Computed values

[DFT-PBEsol] tetragonal La₈Rh₅Ag in I4̄, Zr on the La site (next to 1 Ag and 2 Rh), 1 out of 16 (remark: doubtful): substitutional energy = 0.6 eV